Formula  Space group  Theory  Volume per atom [Å³ per atom]
La2Ni3Au4  Fmmm  DFT-r2SCAN  18.4